We ran GGA-PBEsol on a (110)-oriented Ba2AuCu surface (Fm-3m) (5.5 Å thin film) and found that its calculated band gap Eg is 0.0 eV. When a substitutional nitrogen impurity at the sulfur site in RbAuHgS2 (P-1) (site fraction 1/12) is calculated with HSE06 (remark: doubtful), the calculated largest energy gap near the Fermi level is 1.250 eV. We ran GAM on a substitutional yttrium impurity at the calcium site in CaAl3Ge (P1) (site fraction 1/5) (remark: doubtful: it includes the strain energy of another functional's geometry) and found that its substitutional energy is -1.2 eV. When TaW4N5 (P-6m2) is calculated with rev-vdW-DF2, the electronic density of states near the Fermi level (within about 0.4 eV) is 0.451 states/eV per atom. We ran r²SCAN on La2NiAgZn (P21/m) and found that its electronic density of states near the Fermi level (within about 0.4 eV) is 0.738 states/eV per atom. We ran r²SCAN on a substitutional aluminum impurity at the copper site in Cu3Sn (P6_3/mmc) (site fraction 1/18) and found that its electronic density of states near the Fermi level (within about 0.4 eV) is 0.231 states/eV per atom. When a thin (110)-oriented layer of Rh5CoAl4 (~8 Å thick, outermost Al replaced by Ga) is calculated with GGA-PBEsol, the vacuum work function is 4.8 eV. We ran r²SCAN on Sn3GeSi2 (Cm) and found that its electronic density of states near the Fermi level (within about 0.2 eV) is 0.031 states/eV per atom. We ran HSE12s on a (11-20)-oriented Sc3O surface (P6_322) (8.4 Å thin film) (remark: doubtful: it includes the strain energy of another functional's geometry) and found that its specific surface energy is 1.5 J/m^2. We ran HSE06 on a thin (100)-oriented layer of NiAl2 (approximately 8 Å in thickness, {100}-oriented in the parent tetragonal frame, gallium in place of the outermost aluminum) and found that its calculated band gap Eg is 0.0 eV. We ran r²SCAN on a thin (110)-oriented layer of YAuCuIn (~10 Å thick, outermost Au replaced by Pt) and found that its vacuum work function is 3.7 eV. When a neutral Mg-on-Ga antisite in MgZrGa2 (P4/mmm) (32-atom cell) is calculated with r²SCAN, the mean radial displacement of the defect's first coordination shell (positive outward) is 0.016 Å and the largest atomic shift in the host crystal is 0.073 Å.